Calculated properties

PBE0-D3(BJ) gives the gas-phase reaction VBr2 → VBr + Br a V-Br distance to the leaving ligand in the reactant of 2.338 Å, a total Wiberg-Mayer bond order to the leaving ligand of 0.84, a relaxed force constant of the bond that breaks of 189 N/m, a Bader charge on the leaving ligand in the reactant of -0.64 e and an electronic dissociation energy to unrelaxed fragments of 408 kJ/mol.